When Zr2PdNi3Al2 in P3m1 is calculated with DFT-PBEsol, the electronic DOS in a window of about ±0.2 eV centered on the Fermi energy is 0.671 states/eV per atom, the VRH shear modulus G is 60.44 GPa, the E_Hill is 161.2 GPa, the C11 is 248.7 GPa, the C12 is 128.3 GPa and the C13 is 112.6 GPa.